Calculated properties

formula; symmetry; case; theory; remark; surface formation energy [J/m^2]
CaAcAl; P63/mmc, hexagonal; (10-10) face; r²SCAN; -; 0.82
MgGaAlO4; P4122, tetragonal; (110) face; r²SCAN; -; 1.50
Nb3N; Pnma; (010) surface; r²SCAN; -; 2.52
FeAl6; Cmcm, orthorhombic; (101) face, no spin; r²SCAN; -; 1.28
KCaCl3; Pnma; (010) surface; r2SCAN+rVV10; -; 0.35
Ti3B2; P4/mbm; (110) surface; r²SCAN; -; 2.73
Bi6WO12; R-3, rhombohedral; (10-10) face; r²SCAN; -; 0.29
Ba2CuWO6; I4/mmm, tetragonal; (112) face; r²SCAN; -; 0.84
Rb2HgF4; I4/mmm, tetragonal; (100) face; r²SCAN; -; 0.25
Zr5Bi; Cmmm, orthorhombic; (001) face; r²SCAN; -; 1.42
TaS5; P21/m; (011) surface; r2SCAN+rVV10; perhaps lowered by a distortion; 0.21
Ag3AuCd; Cm, monoclinic; (20-3) face; r²SCAN; -; 0.97